{"compound": "KLaTi2O6", "space_group": "Pmm2", "method": "PBE", "theoretical E_g [eV]": 1.80}
{"compound": "BiSbS3", "space_group": "R3m", "method": "PBEsol+D3", "remark": "doubtful: the gap is so narrow that the bands may be crossed or inverted", "theoretical E_g [eV]": 0.08}